Formula  Space group  System  Theory  Result
wurtzite beryllium selenide  #186  -  r2SCAN  volume per atom 17.3 A^3/atom
LiY3MgAs4  #160  -  r2SCAN+rVV10  bulk modulus K 74 GPa
Sc2Si2O7 (scandium disilicate)  #14  -  derived from first-order quasi-harmonic phonons in HSE06 (with r2SCAN's k-mesh correction)  relaxation strength for thermoelastic damping at 300 K from HSE06 2.30 parts per thousand
CrSiP2ON5  #8  -  r2SCAN  largest site-resolved magnetic moment 2.35 Bohr magnetons; saturation magnetization 0.00 T; E(lowest non-FM order) − E(FM) -125 meV per magnetic atom
YSbO4  P2/c  -  r2SCAN  bulk modulus K 121 GPa
TmFe4Si2  #58  -  r2SCAN+DMFT at 600 K with a fixed double counting, paramagnetic, with an assumed rate for phonons  ρ_DMFT(600 K) 170 micro-ohm cm
Tl4CdNb2O8  #5  -  HSE06  computed direct gap Eg^dir 3.72 eV; computed fundamental gap including spin–orbit effects 3.55 eV; density 6.20 g/cm^3; E_compound − E_competing phases 45 meV atom⁻¹
half-Heusler LuPdSb  F-43m  temperature: 300, bands: hse06, carriers: holes, doping: 19  AMSET without the carriers' screening of phonons (r2SCAN's bands fitted to HSE06's, with spin-orbit coupling)  AMSET hole drift mobility at T = 300 K 984 cm2/V·s; hole drift mobility along the second-best axis at T = 300 K from AMSET 984 cm2/V·s; fraction of hole scattering due to polar phonons in the pure crystal at 300 K 89 %; intrinsic hole–polar-phonon scattering rate at 300 K 8.3 per ps; AMSET carrier mobility at a p-type doping level of 10¹⁹ cm⁻³ and T = 300 K 466 cm2/V·s; σ (p = 10¹⁹ cm⁻³, 300 K, AMSET) 746 S/cm
NiCrO4 (nickel chromate)  #63  -  r2SCAN with the gap of HSE06, with independent particles  imaginary refractive index k of the film at 193 nm 1.61; refractive index n of the film at 193 nm 1.93
Ni2Si3  #194  -  r2SCAN  bulk modulus K 173 GPa
LiInTi2O6  #26  -  r2SCAN  volume per atom 10.5 A^3/atom
TiNb8Al  R-3m  -  a learned potential, on a structure that the potential relaxed and DFT didn't  MLIP-relaxed volume (no DFT relaxation) 17.57 A^3/atom; MLIP formation energy (MLIP-relaxed structure, no DFT relaxation) -0.023 eV per atom; energy relative to competing phases from a machine-learning potential, on a geometry optimized with the potential but not with DFT 76 meV atom⁻¹